Calculated properties

Task: estimate the r²SCAN ΔSCF result for an O atom (neighbours Ga at 1.83 Å (which has 4 O), Zn at 1.90 Å (4 O), Ga at 1.96 Å (3 O); 2.8 Å from the defect) at interstitial H (charge -1; as H on metal; nearest metals Ga at 1.5 Å, Ga at 3.6 Å, Ga at 3.6 Å and Zn at 3.9 Å) in low-density amorphous InGaZnO₄ (4.75 g/cm³) (remark: not checked against measurements; a learned potential made the glass; usually not the lowest form at this charge; without the cell's charged background, about 0.2 eV higher per unit of positive charge).
Answer: core-electron binding energy shift ΔCEBE of O 1s from the O mean in the defect-free film 0.70 eV